Computed values

Q: What does r²SCAN give for a Zn atom (bonded to 4 O; 3.88 Å from the defect) at interstitial H (charge -1; as a hydroxyl; nearest metals In at 2.5 Å, In at 2.7 Å, Zn at 2.8 Å, In at 2.8 Å and In at 3.1 Å) in reduced-density amorphous InGaZnO4 (ρ = 5.24 g cm⁻³) (remark: such values missed their lab check; a learned potential made the glass; metals trap two of the electrons, and in HSE06 such forms are almost never as stable as charge +1; includes a lasting rearrangement of the glass)?
A: The quadrupole coupling C_Q of ⁶⁷Zn is -28.9 MHz and the field-gradient asymmetry η is 0.67.

Q: What does HSE06 on r²SCAN geometries give for a Zn atom (bonded to 4 O at 1.91 to 1.99 Å) in amorphous In-Ga-Zn-O (In:Ga:Zn = 1:3:6) (undefected host, quenched structure no. 2) (remark: such values missed their lab check; a learned potential made the glass)?
A: The quadrupole coupling C_Q of ⁶⁷Zn is -14.5 MHz.

Q: What does HSE06 on r²SCAN geometries give for a Zn atom (bonded to 4 O at 1.86 to 2.06 Å) in amorphous In-Ga-Zn-O (In:Ga:Zn = 1:1:2) (undefected host, quenched structure no. 6) (remark: such values missed their lab check; a learned potential made the glass)?
A: The quadrupole coupling C_Q of ⁶⁷Zn is -28.0 MHz.